Calculated properties

We ran DFT (PBEsol) on L12 Fe3Pd [Pm-3m] and found that its magnetization M is 2.1 μB per atom.